Simulation summary

Compound, Symmetry, Theory, Result, observed
Co5Ni, No. 38, r2SCAN, magnetic moment 1.59 μB per atom, -
K2BC3N3, No. 43, r2SCAN, energy above the convex hull 344 meV atom⁻¹; cohesive energy per atom 5.31 eV/atom; crystal density 1.74 g cm⁻³, "K2BC3N3 (orthorhombic): density = 1.749 g/cm³ (150 K, calculated from X-ray cell)"
CaZn2(BO3)2, No. 147, r²SCAN+rVV10, me* in the ab plane 0.57 m0; electron effective mass along the c axis 0.71 m0, -
Zr2Pd3In, No. 164, r2SCAN, 400–700 nm absorption cross section per volume of a sphere in water in the small-particle limit 17 μm²/μm³; 700–1350 nm absorption cross section per volume of a sphere in water in the small-particle limit 7.2 μm²/μm³, -